When AlEt3 adsorbed on bare NiSi(010), in the setting Pnma, whose b is the shortest axis (coverage 0.89 per nm², intact) is calculated with vdW-DF2 (remark: the thin slab distorts; the surface is metastable, as it has a lower form; at best metastable, as a reacted form is lower in r2SCAN+rVV10), the length of the shortest adsorbate-to-surface Al-Ni bond is 2.50 angstrom.